Computed values

Rb2Ce2PuS6 (C2/m) | r2SCAN+rVV10 | total DOS at the Fermi energy calculated with SOC 1.19 per eV per atom
La6Cu5Au (Immm) | r²SCAN | total DOS at the Fermi energy calculated with SOC 0.75 per eV per atom
Sr2Pt4InGa3 (P-4m2) | r²SCAN | total DOS at the Fermi energy calculated with SOC 0.44 per eV per atom
Sc2Pd2Sn (P4/mbm) | r²SCAN | total DOS at the Fermi energy calculated with SOC 0.57 per eV per atom
Hf3NiPd3As4 (Pm) | r²SCAN | total DOS at the Fermi energy calculated with SOC 0.08 per eV per atom
Rb3Ce2PaSe6 (C2/m) | r2SCAN+rVV10 | total DOS at the Fermi energy calculated with SOC 0.65 per eV per atom
Y2HfP3 (P-3m1) | r²SCAN | total DOS at the Fermi energy calculated with SOC 0.23 per eV per atom | E_coh with spin-orbit coupling 5.77 eV/atom
RbCu2SnF8 (P-1) | r2SCAN+U | total DOS at the Fermi energy calculated with SOC 0.28 per eV per atom
Nb5IrPt4 (P4/mmm) | r²SCAN | total DOS at the Fermi energy calculated with SOC 0.59 per eV per atom | E_coh with spin-orbit coupling 6.56 eV/atom
Hf6O (P-31m) | r²SCAN | total DOS at the Fermi energy calculated with SOC 0.45 per eV per atom | E_coh with spin-orbit coupling 6.42 eV/atom
CaPtP (I4_1md) | r²SCAN | total DOS at the Fermi energy calculated with SOC 0.37 per eV per atom | E_coh with spin-orbit coupling 4.79 eV/atom
Ta3WMo8 (Immm) | r²SCAN | total DOS at the Fermi energy calculated with SOC 0.44 per eV per atom
La2Rh4Bi3 (Cmce) | r²SCAN | total DOS at the Fermi energy calculated with SOC 0.63 per eV per atom
Li4AgNp3Se8 (R-3m) | r²SCAN | total DOS at the Fermi energy calculated with SOC 0.40 per eV per atom
ScIrBi (F-43m) | r²SCAN | total DOS at the Fermi energy calculated with SOC 0.81 per eV per atom
KBaHg6 (P-6m2) | r²SCAN | total DOS at the Fermi energy calculated with SOC 0.51 per eV per atom